{"compound": "orthorhombic BrI2La", "space_group": "No. 63", "method": "rVV10", "hole conductivity effective mass (directional harmonic mean) [mₑ]": 0.680, "GH [GPa]": 9.94, "Young's modulus (Voigt–Reuss–Hill average) [GPa]": 25.95, "Poisson's ratio (Voigt–Reuss–Hill average)": 0.305}
{"compound": "YPt2Sn", "system": "(10-10) film, about 12 Å thick, with Au for the outermost Pt", "method": "HSE06", "DOS within ~0.2 eV of EF [states/eV per atom]": 0.384}
{"compound": "SbSe4Ti", "system": "V_Sb⁰ in a sheet, supercell size: 36 atoms, reference: pure elements", "method": "r2SCAN", "energy of formation [eV]": 1.8}
{"compound": "orthorhombic MgO4SiZn", "space_group": "No. 26", "system": "Ag_Mg, 1 in every 4 substituted", "method": "PET-OMat-S (machine-learned potential)", "ΔE_sub [eV]": 6.4}